At the r2SCAN meta-GGA level, layered hexagonal (held flat) AlN with Mg on 16.7% of the cation sites and Zr on 16.7% of the cation sites (clamped to the wurtzite phase's (0001) plane at +2% biaxial strain, one quasi-random Al32Mg8Zr8N48 cell) (remark: not checked against measurements) shows a lattice constant a of 3.312 Å and a lattice constant c of 4.456 Å.
At the r2SCAN+rVV10 level, zinc blende ZnO with Li on 25% of the cation sites and Al on 25% of the cation sites (stress-free, one quasi-random Zn24Li12Al12O48 cell) (remark: not checked against measurements) shows a lattice constant a of 4.430 Å.